- gaseous SeBr2: PBE0-D3(BJ) Se-Br distance (centre to ligand) 2.300 Å, intrinsic atomic orbital charge on the central Se 0.22 e, Bader charge on the central Se 0.37 e
- gaseous SeBr2⁻, doublet, anion of: selenium dibromide: ωB97X-D3(BJ) Se-Br distance (center to ligand) 2.527 Å, Br-Se-Br angle 151 degrees